Computed values

Formula & Space group & System & Method & Remark & Result \\
\hline
BaOsO$_3$ & Pm-3m, cubic & under 12 GPa & DFT-HSE06 & - & lowest optical-branch frequency at the BZ center (negative for an imaginary mode) 141.1 1/cm \\
Li$_2$MgBr$_4$ & Cmmm, orthorhombic & - & r²SCAN+D3(BJ)-ATM & - & orientationally averaged electronic relative permittivity ε$_r$,∞ 3.201; n$_{avg}$ (long-wavelength limit, mean over directions) 1.789 \\
Cs2KCuF6 & Fm-3m & -0.8% biaxial strain in the (111) plane & DFT-r2SCAN & without LO-TO splitting & highest optical phonon frequency at Γ 494 1/cm \\
Sr2FeAgO6 & R-3 & - & AM05 & - & cell volume per atom 12.1 Å³ per atom \\